Calculated properties

At the DFT (PBEsol) level, a nanosheet of PdPtTeSeS2 (remark: doubtful) shows a mixing energy relative to isostructural PdPtSe2S2 and PdPtTe2S2 sheets of -5.401 meV per atom.